According to r2SCAN meta-GGA, intermetallic RhPdZnAl (P4mm) has a volume per atom of 13.6 A^3/atom.
At the r2SCAN+rVV10 level, Nb4Mn (I4/m) shows a volume per atom of 16.4 A^3/atom.